DFT results

[r2SCAN+U, with HSE06's ε∞] double perovskite strontium nickel tungstate (space group I4/m): highest Γ-point phonon frequency including LO–TO splitting = 853 1/cm, greatest of the three principal refractive indices = 2.09
[r2SCAN+U, with HSE06's ε∞] NaV3O7 (space group C2): highest Γ-point phonon frequency including LO–TO splitting = 975 1/cm
[r2SCAN+U, with HSE06's ε∞] murdochite-type Ni6MnO8 (space group Fm-3m): highest Γ-point phonon frequency including LO–TO splitting = 651 1/cm
[r2SCAN+U, with HSE06's ε∞] Mg5VO6 (space group C2/m): highest Γ-point phonon frequency including LO–TO splitting = 707 1/cm, reciprocal effective permittivity for polarons (1/ε∞ − 1/ε0) = 0.203
[r2SCAN+U, with HSE06's ε∞] Li4Mn2Ti3V3O16 (space group P1): highest Γ-point phonon frequency including LO–TO splitting = 809 1/cm, greatest of the three principal refractive indices = 2.23
[r2SCAN+U, with HSE06's ε∞] orthorhombic neodymium ferrite: highest Γ-point phonon frequency including LO–TO splitting = 659 1/cm, birefringence Δn at zero frequency = 0.225
[r2SCAN+U, with HSE06's ε∞] MgFeVMo3O14 (space group P2_1): highest Γ-point phonon frequency including LO–TO splitting = 1051 1/cm
[r2SCAN+U, with PBEsol+U's ε∞] bismuth nickel manganese oxide (Bi2NiMnO6) (space group C2/c): highest Γ-point phonon frequency including LO–TO splitting = 639 1/cm, greatest of the three principal refractive indices = 2.99
[r2SCAN+U, with HSE06's ε∞] Magnéli phase V6O11: highest Γ-point phonon frequency including LO–TO splitting = 827 1/cm, greatest of the three principal refractive indices = 2.78
[r2SCAN+U, with HSE06's ε∞] CuMnVO4 (space group Cmcm): highest Γ-point phonon frequency including LO–TO splitting = 893 1/cm
[r2SCAN+U, with HSE06's ε∞] CaVO2 (space group R-3m): highest Γ-point phonon frequency including LO–TO splitting = 605 1/cm, greatest of the three principal refractive indices = 2.14
[r2SCAN, with HSE06's ε∞] ScCr(BO3)2 (space group R-3): highest Γ-point phonon frequency including LO–TO splitting = 1394 1/cm, birefringence Δn at zero frequency = 0.126
[r2SCAN+U, with HSE06's ε∞] Fe11O12 (space group P-1): highest Γ-point phonon frequency including LO–TO splitting = 607 1/cm, birefringence Δn at zero frequency = 0.807
[r2SCAN+U, with HSE06's ε∞] double perovskite strontium nickel molybdate (space group I4/m): highest Γ-point phonon frequency including LO–TO splitting = 819 1/cm, greatest of the three principal refractive indices = 2.18
[r2SCAN, with PBEsol+U's ε∞] Ba3NiO4 (space group R-3c): highest Γ-point phonon frequency including LO–TO splitting = 627 1/cm
[r2SCAN, with HSE06's ε∞] FeZrSbO6 (space group P312): highest Γ-point phonon frequency including LO–TO splitting = 760 1/cm, greatest of the three principal refractive indices = 2.15